Computed values

crystal  theory  remark  log₁₀(k_−1/s⁻¹), reverse step, per site with θ = 1 for each reacting adsorbate, T = 300 °C
the reaction MoO2(C2H5)I* + H* → MoO2I* + C2H6* on Mo(110)  harmonic transition-state theory on optB88-vdW//rev-vdW-DF2  the same calculation in rev-vdW-DF2 missed its lab check on barriers; a bond is so stretched that an adsorbate may be little more than its pieces; only an estimate, as no saddle converged  6.7